DFT results

K2CdF2Cl2 (P4/mmm)
functional: LDA
volume: 24 Å³ per atom

tungsten molybdenum sulfide WMoS4 (P-6m2, no. 187)
functional: SevenNet-0+D3(BJ) (machine-learned potential)
remark: without LO-TO splitting
highest zone-center phonon: 418 cm⁻¹